| Compound | Symmetry | Case | Method | Energy measured from that of the P-6m2 ordering with an unlike-pair fraction of 38% [meV atom⁻¹] |
|---|---|---|---|---|
| Ba3SeTe2 | P3m1 | P3m1 order with 12% unlike pairs | GGA-PBEsol | -5.633 |